Simulation summary

formula & space group & system & method & remark & result \\
\hline
Pb3Te4 & C2/m & - & PBEsol & - & lowest optical-branch frequency at the BZ center (negative for an imaginary mode) 26.54 1/cm \\
Al4N3P & Amm2, #38 & - & PET-OMat-S (machine-learned potential) & - & lowest optical-branch frequency at the BZ center (negative for an imaginary mode) 165.8 1/cm \\
LaSeF (lanthanum fluoride selenide) & P63/mmc, #194 & +2% biaxial strain parallel to (0001), zero out-of-plane strain & PBEsol & - & lowest optical-branch frequency at the BZ center (negative for an imaginary mode) 73.11 1/cm; direction-averaged optical dielectric constant 6.464; static refractive index n(0) averaged over directions 2.542 \\
Be2Sn2P3Bi & C2, #5 & - & PBEsol & - & lowest optical-branch frequency at the BZ center (negative for an imaginary mode) 70.28 1/cm \\
Sn8CoNi & C222, #21 & - & PET-OMat-S (machine-learned potential) & - & lowest optical-branch frequency at the BZ center (negative for an imaginary mode) 41.84 1/cm \\
In2BAl2P5 & I-4m2, #119 & - & MACE-MPA-0 (machine-learned potential) & - & lowest optical-branch frequency at the BZ center (negative for an imaginary mode) 56.58 1/cm \\
Ga2Si2S7 & C2/m, #12 & - & SevenNet-0 (machine-learned potential) & - & lowest optical-branch frequency at the BZ center (negative for an imaginary mode) -54.87 1/cm \\
MnZnGe & P4/nmm, #129 & - & PET-OMat-S (machine-learned potential) & not the ground state & lowest optical-branch frequency at the BZ center (negative for an imaginary mode) 92.39 1/cm \\
Ba5B3O9F & Cm & - & SevenNet-l3i5+D3(BJ) (machine-learned potential) & - & lowest optical-branch frequency at the BZ center (negative for an imaginary mode) 34.02 1/cm \\
C6H8N2O2 & P21/c, #14 & at 3 GPa & HSE06+D3(BJ) & - & lowest optical-branch frequency at the BZ center (negative for an imaginary mode) 64.56 1/cm \\
Ba2HfOS3 & Immm & - & vdW-DF-cx & - & lowest optical-branch frequency at the BZ center (negative for an imaginary mode) -29.49 1/cm \\
Rb2InAsBr6 & R-3 & - & PET-OMat-S (machine-learned potential) & - & lowest optical-branch frequency at the BZ center (negative for an imaginary mode) 17.94 1/cm \\